Within PET-OMAD-S (machine-learned potential), HfTiN2 (P-6m2) is found to have a wavenumber of the lowest-lying optical phonon at the Brillouin zone centre (negative if imaginary) of 184.2 cm-1.